First-principles data

Crystal  Symmetry  Method  Result  experiment
tetragonal Fr2GeCl4  I4/mmm, no. 139  r²SCAN+rVV10  energy above hull 25 meV/atom; density 4.58 g/cm³; formation energy with spin-orbit coupling -1.751 eV/atom  -
rhombohedral BaMg4Ag2  R-3m, no. 166  DFT (r2SCAN)  bulk modulus 36 GPa  -
monoclinic Y4GeSbSe2  P2/m, no. 10  r²SCAN+rVV10  interband ε2 (0.5 eV) 2.5; interband ε2 (0.75 eV) 0.52; interband ε2 (1 eV) 1.2; interband ε2 (1.25 eV) 4.6; interband ε2 (1.5 eV) 7.1; interband ε2 (2 eV) 9.2  -
CaNb2O6  Pbam  DFT (r2SCAN)  elastic constant (C44) 53.3 GPa; elastic constant (C55) 60.7 GPa; elastic constant (C66) 79.1 GPa  -
hexagonal CoTe  P63/mmc, no. 194  DFT (r2SCAN)  largest spin moment within a sphere 1.53 μB; best other order less best altermagnet -170 meV per magnetic atom  -
rhombohedral (S8)3(AsI3)  R3m, no. 160  hybrid DFT (HSE06)  calculated least direct gap 3.23 eV; calculated band gap with spin-orbit coupling 2.90 eV; calculated least direct gap with spin-orbit coupling 3.15 eV  band gap 2.31 eV
CrV5O12  C2  r²SCAN+U  energy above hull 59 meV/atom; density 3.54 g/cm³  -
UCo2Si2  I4/mmm  DFT (r2SCAN)  electrons per atom (filled shells, Si 3p) 2.8; band centre from the Fermi level (filled shells, Si 3p) -3.56 eV  -
orthorhombic Li2CeCoF8  Cmmm, no. 65  r²SCAN+U  energy above hull 81 meV/atom; density 4.08 g/cm³  -
hexagonal TaMoCo6  P-6m2, no. 187  DFT (r2SCAN)  log moment slope with log volume 2.65; hydrostatic bulk modulus 220 GPa  -
triclinic BaAg2ThBr8  P-1, no. 2  r²SCAN+rVV10  mean Bader basin volume (Ag) 23.0 Å³; mean Bader basin volume (Ba) 29.0 Å³; mean Bader basin volume (Th) 21.1 Å³; mean Bader basin volume (Br) 38.1 Å³  -
tetragonal La5Cu4As4O4Cl2  I4/mmm, no. 139  DFT (r2SCAN)  states at the Fermi level per eV per atom of its element (Cl 3p) 0.001  -
tetragonal CaRh2Al2  P4/nmm, no. 129  DFT (r2SCAN)  calculated band gap 0.00 eV  -
tetragonal ordered NaGa0.5Al0.5O2  I-4, no. 82  hybrid DFT (HSE06)  calculated least direct gap 5.42 eV; calculated band gap with spin-orbit coupling 5.28 eV  -
tetragonal Ca5Sb3O  I4/mcm, no. 140  r²SCAN+rVV10  calculated band gap with spin-orbit coupling 0.00 eV  -
hexagonal LaMn2Al9  P6/mmm, no. 191  DFT (r2SCAN)  colour CIELAB (L*) 80; colour CIELAB (a*) 5; colour CIELAB (b*) 2; colour CIELAB (C*) 5  -